Compound & Space group & Case & Theory & Remark & Result \\
\hline
3C-SiC & F-43m & vanadium (V, which isn't a vacancy) on Si's site, 3C polytype, charge 0, spin 1/2, about D2d symmetry, nucleus: C with 4 Si at 1.88 to 1.89 Å, 4.76 Å from the atom with the most spin, mean of 8 alike & HSE06 & - & A_iso(¹³C) 1.02 MHz; b(¹³C) (where A∥ = a + 2b) 0.15 MHz; Voronoi spin population of the atom 0.000 electrons \\
cubic diamond (carbon) & - & substitutional aluminum complexed with substitutional magnesium, charge 0, spin 1/2, about Cs symmetry, nucleus: C with 4 C at 1.53 to 1.55 Å, 2.43 Å from the atom with the most spin, mean of 2 alike & r²SCAN on HSE06 geometries & in a test radical the isotropic part was over 25% off the all-electron value & A_iso(¹³C) 11.2 MHz; b(¹³C) (where A∥ = a + 2b) 2.72 MHz \\